DFT (r2SCAN) run on lanthanum cobalt aluminum germanide LaCoAl4Ge2 [R-3m] finished: calculated Eg = 0.0 eV
hybrid DFT (HSE06) run on Si4CGe3 [P-4m2] finished: wavenumber of the lowest-lying optical phonon at the Brillouin zone centre (negative if imaginary) = 88.92 1/cm
DFT (LDA) run on Sn7S2Se2Te3 [C2/m] finished: formation energy per atom = -0.4 eV atom⁻¹
DFT (PBEsol) run on hafnium ruthenium nitride Hf3RuN4 [Cmmm] (remark: without LO-TO splitting) finished: highest-frequency Γ mode without LO–TO splitting = 561 1/cm